Calculated properties

HSE06+D3(BJ) run on monoclinic AlAuSSe (space group Pm) finished: computed E_gap = 0.55 eV